Calculated properties

optB88-vdW//r2SCAN+rVV10 gives an inhibitor layer of pinacolborane (bound by HBpin → BC6H12O2* + ½ H2) on W (110), bare (cell footprint 1.48 nm²) (remark: r2SCAN+rVV10 missed its lab check on layers' densities and losses) a differential reaction energy per molecule between coverages of 0 and 0.7 nm⁻² of -1.24 eV.
HSE06-D3(BJ)//r2SCAN+rVV10 predicts that the reaction Ru(EtCp)2 → Ru(EtCp)* + EtCp* (Ru(EtCp)2 = bis(ethylcyclopentadienyl)ruthenium) on hydroxylated monoclinic HfO2(-111) slab with a terminal OH density of 2.3 nm⁻² and a bridging OH density of 2.3 nm⁻² (cell footprint 1.31 nm²) (remark: r2SCAN+rVV10 missed its lab check on barriers) has a reaction barrier from the adsorbed state of 2.82 eV and a transition-state energy relative to the separated reactants of 1.53 eV.
transition-state theory on HSE06-D3(BJ)//r2SCAN+rVV10 predicts that the reaction HfCl4 → HfCl3* + Cl* at a full inhibitor layer of 3-hexyne (bound by hexyne + H* → C6H11*; 2.8 per nm²), less one molecule per cell, on wurtzite-type CoO(0001) surface with a bridging OH coverage of 5.7 nm⁻² (model of the native oxide of Co) (1.40 nm² surface unit cell, gas-phase pressure of 10 Pa) (remark: not checked against measurements; the product can fall back, so it assumes a further step that takes 1 s; with estimated vibrations) has a log10 of the site-normalised net rate (s⁻¹) at 150 °C, parallel reactions not considered of -1.8, a log10 of the site-normalised net rate (s⁻¹) at 250 °C, parallel reactions not considered of -1.2 and a log10 of the site-normalised net rate (s⁻¹) at 350 °C, parallel reactions not considered of -0.8.
rev-vdW-DF2//r2SCAN+rVV10 gives the reaction O-[C3H9Si]* + Al(iBu)3 → O-Al(iBu)2* + [C3H9Si]iBu (Al(iBu)3 = triisobutylaluminium) at a full inhibitor layer of (dimethylamino)trimethylsilane (bound by SiMe3(NMe2) + H* → SiC3H9* + C2H7N; 2.8 per nm²) on amorphous SiO2 with 4.1 OH per nm² (1.45 nm² cell) (remark: not checked against measurements; from a constrained structure, not a true saddle; one patch of a glass that a learned potential made; the slab has a lower form) a transition-state energy relative to the separated reactants of 1.74 eV and a reaction barrier from the adsorbed state of 2.40 eV.
transition-state theory on r2SCAN+rVV10 predicts that the reaction RuO4 → RuO3* + O* at a full inhibitor layer of 1-octanethiol (bound by OctSH → C8H17S* + ½ H2; 5.7 per nm²) on bare Ru(0001) (1.57 nm² cell, gas at 10 Pa) (remark: not checked against measurements; from a constrained structure, not a true saddle; other bonds change too; the adsorbed precursor is ionized, so this holds only at about one per cell; the inhibitors move aside, over an unknown barrier; the rate leaves out the wait in a deeper state, so may be far too fast; the top may be a constrained point on the way into the layer; with estimated vibrations) has a log10 of the site-normalised net rate (s⁻¹) at 150 °C, parallel reactions not considered of 1.3, a log10 of the site-normalised net rate (s⁻¹) at 250 °C, parallel reactions not considered of 1.2 and a log10 of the site-normalised net rate (s⁻¹) at 350 °C, parallel reactions not considered of 1.1.
r2SCAN+rVV10 predicts that WCl5 adsorbed on TiN(111) with θ(O) = 1 at the next N sites and θ(H) = 1/3 on top of the O (cell footprint 0.93 nm²) (remark: crowded by its periodic images; includes a surface proton's move; the adsorbed molecule is an ion) has a μ_cell(after adsorption) − μ_cell(before adsorption), positive for the positive end outward of -1.06 e Å, a Δφ on adsorption of 2.06 eV, a zero-point energy correction to the adsorption energy of -0.03 eV and a harmonic adsorption entropy at 250 °C and 1 bar of -206 J/(mol K).
transition-state theory on optB88-vdW//r2SCAN+rVV10 predicts that MoO2Cl2 adsorbed on a full inhibitor layer of hexanethiol (bound by HexSH → C6H13S* + ½ H2; 5.9 per nm²), less one molecule per cell, on Mo (110), bare (cell footprint 1.54 nm²) (remark: not checked against measurements; it binds more strongly between the inhibitors; the adsorbed precursor is ionized, so this holds only at about one per cell; the reference layer relaxed to a lower form; with estimated vibrations) has a kB T² d ln k_des/dT for molecular desorption at 400 °C of 0.74 eV, a log10 of the rate coefficient for molecular desorption in s⁻¹ at 250 °C of 9.3, a log10 of the rate coefficient for molecular desorption in s⁻¹ at 400 °C of 10.9 and a log10 of the rate coefficient for molecular desorption in s⁻¹ at 550 °C of 11.9.
RPBE//r2SCAN+rVV10 gives H2 adsorbed on a full inhibitor layer of acetylacetone (enol) (bound by Hacac → C5H7O2* + ½ H2; 2.4 per nm²) on Pt (111), bare (cell footprint 1.67 nm²) (remark: r2SCAN+rVV10 missed its lab check on layers' densities and losses) an energy of molecular adsorption, with negative values meaning bound of 0.02 eV.
transition-state theory on rev-vdW-DF2//r2SCAN+rVV10 predicts that the reaction MoO2Cl2 → MoOCl2* + O* on Co(0001), with a full layer of H in fcc hollows (0.84 nm² cell, gas at 10 Pa) (remark: this method missed its lab check on sticking probabilities; another reaction may be faster; from a constrained structure, not a true saddle; its electronic state is in doubt; the product can fall back, so it assumes a further step that takes 1 s; with estimated vibrations) has a log10 of the site-normalised net rate (s⁻¹) at 150 °C, parallel reactions not considered of -39.2, a log10 of the site-normalised net rate (s⁻¹) at 250 °C, parallel reactions not considered of -34.1, a log10 of the site-normalised net rate (s⁻¹) at 350 °C, parallel reactions not considered of -30.6 and a log10 of the site-normalised net rate (s⁻¹) at 450 °C, parallel reactions not considered of -28.0.
r2SCAN+rVV10 gives the reaction GeCl4 → GeCl3* + Cl* (with one of the surface's OH pulled off it and onto the Ge, so that the unit has no bond to the surface) on amorphous Al2O3 surface with an OH density of 7.2 nm⁻² (cell footprint 1.11 nm²) (remark: a product has no bond to the surface, and might desorb; one patch of a glass that a learned potential made; the slab has a lower form) a length of the Ge-O bond created by the reaction, measured in the product of 1.74 Å and a length of the Cl-Al bond created by the reaction, measured in the product of 2.15 Å.
r2SCAN+rVV10 gives the reaction HfCp(NMe2)3 → C11H22HfN3* + H* (by C-H scission, on the surface's metal atoms; HfCp(NMe2)3 = (cyclopentadienyl)tris(dimethylamido)hafnium) on bare cubic TaN(100), distorted (1.54 nm² cell) (remark: this method missed its lab check on barriers; a structure isn't fully relaxed; includes a rearrangement of the surface; the ideal slab's distortion is peculiar to this cell) a reaction barrier from the adsorbed state of 1.13 eV.
r2SCAN+rVV10 gives the reaction CoCp(CO)2 → C7H4CoO2* + H* (by C-H scission; CoCp(CO)2 = dicarbonyl(cyclopentadienyl)cobalt) on Cu (111), bare (cell footprint 0.88 nm²) (remark: this method missed its lab check on barriers; a structure isn't fully relaxed) a reaction barrier from the adsorbed state of 1.25 eV.